## Al₃CuLa [I4̄m2]
r2SCAN meta-GGA results
interband ε2 (3 eV): 14
interband ε2 (5 eV): 8.6

## Zr₃Hf₂Si₄ [P2₁/c]
r2SCAN meta-GGA results
field gradient Vzz (Hf): -9.07 ×10²¹ V/m²
field gradient's asymmetry (Hf): 0.82
quadrupole coupling size (Hf): 739 MHz
highest NQR line (Hf): 147 MHz

## RbRh(SeO4)2 [R-3]
r2SCAN meta-GGA results
electrons per atom (filled shells, O 2p): 4.8
band centre from the valence band top (filled shells, O 2p): -3.73 eV

## Ba2PaScAs4 [P2/m]
r2SCAN+rVV10 shifted to the HSE06 gap results
refractive index at long wavelengths: 3.67
electronic permittivity: 13.4
refractive index at 589 nm: 3.79
birefringence at long wavelengths: 0.194
birefringence at 589 nm: 0.863
onset of direct absorption at 1 per μm: 0.67 eV

## La2Ni16Ga [R3m]
r2SCAN meta-GGA results
nearest neighbours (Ni–Ga): 2.32 Å
nearest neighbours (Ni–Ni): 2.37 Å
nearest neighbours (La–Ni): 2.94 Å

## Ni₉S₈ [Fm3̄m]
r2SCAN meta-GGA results
bulk modulus: 103 GPa

## RhCu2Zn6 [C2/m]
r2SCAN meta-GGA results
elastic constant (C44): 74.3 GPa
elastic constant (C55): 38.5 GPa
elastic constant (C66): 72.4 GPa
elastic constant (C15): 25.2 GPa
elastic constant (C25): 4.1 GPa
elastic constant (C35): -24.6 GPa

## Ni₂LaB₂ [C2/c]
r2SCAN meta-GGA results
interband ε2 (0.5 eV): 49
interband ε2 (0.75 eV): 36
interband ε2 (1 eV): 30
interband ε2 (1.25 eV): 24
interband ε2 (1.5 eV): 20
interband ε2 (2 eV): 18